A surface Ru atom (bonded to 2 H and 9 Ru; level with the adsorbate-free surface's top heavy atom) beside reacted Hf(OEt)4 (turned into C8H21HfO4 (with H from the slab, on Ru)) on Ru(0001) surface with a monolayer of hydrogen adsorbed at fcc hollow sites (adsorbed at an areal density of 0.63/nm²) was studied in r²SCAN ΔSCF on r²SCAN+rVV10 geometries (remark: its lab check passed, but had no case like this; other products may be lower), where its core-level Ru 3d5/2 binding energy (from the Fermi level, calibrated to one measured line) equals 279.78 eV, its core-level Ru 3d5/2 binding-energy shift (relative to the substrate's own line) equals -0.22 eV, its initial-state part of the Ru 3d5/2 shift (relative to the substrate's own line) equals -0.11 eV and its final-state (screening) part of the Ru 3d5/2 shift (relative to the substrate's own line) equals -0.11 eV.